DD-PBE0 on HSE06 geometries run on Si, defect pair of a F interstitial defect and an Au substitutional, charge -1, spin 1/2, about Cs symmetry, nucleus: Si with 4 Si at 2.34 to 2.37 Å, 5.93 Å from the atom with the most spin, mean of 2 alike (remark: sensitive to the k-mesh; the isotropic part lacks core polarization) finished: isotropic hyperfine interaction with the ²⁹Si nucleus = -25.6 MHz, A_dip(²⁹Si) (A∥ = A_iso + 2A_dip) = -3.05 MHz